First-principles data

According to vdW-DF-C09, ZnO [P63/mmc] (remark: doubtful: it relaxed to a cell whose proportions differ from the given one's by over 8%) has a ΔE relative to the ZB phase of 356.7 meV/atom.
At the DFT-PBE level, rock-salt CdS [Fm-3m] (started as rocksalt) (remark: doubtful: it includes the strain energy of another functional's geometry) shows a ΔE relative to the ZB phase of 135.9 meV/atom.
At the GFN1-xTB (tight binding) level, GaP [P6_3/mmc, No. 194] shows a ΔE relative to the ZB phase of 405.1 meV/atom.
At the DFT-PBE level, wurtzite AlAs [P6_3mc, No. 186] shows a ΔE relative to the ZB phase of 5.37 meV/atom.